Sr3ZnPtO6 in No. 167
functional: DFT-r2SCAN
average electron effective mass: 8.30 m0